Cu2 Si1 (#189), neutral vacancy on the Si sublattice (V_Si) (site 1 of 2), in the silicon-rich limit, using a cell of 27 atoms | r2SCAN meta-GGA | ΔEf 0.09 eV
TiRh5 (Cmmm), (100) surface, 7.6 Å film | BLYP | calculated VBM–CBM gap 0.00 eV
La1 Ni1 Sb1 (#194), (11-20) surface plane, 10.9 Å thick film | MS-PBEl | near-Fermi-level density of states (DOS, window half-width ≈ 0.2 eV) 0.266 states/eV per atom
Ca2 Pt1 Rh3 (#166), Mg-for-Ca substitution (Mg_Ca), 1 out of 8 | MS0 (remark: doubtful: it includes the strain energy of another functional's geometry) | ΔE_sub 0.63 eV